Simulation summary

| compound | case | functional | remark | unit-cell edge length a [Å] |
|---|---|---|---|---|
| rock salt AlN with Be on 4.17% of the cation sites and Ge on 4.17% of the cation sites | stress-free, one quasi-random Al44Be2Ge2N48 cell | r²SCAN+rVV10 | not checked against measurements | 4.035 |
| zinc blende ZnO doped with Al on 8.33% of cation sites, charge-compensated by cation vacancies on 4.17% of cation sites | stress-free, one quasi-random Zn42Al4O48 cell | DFT-LDA | - | 4.471 |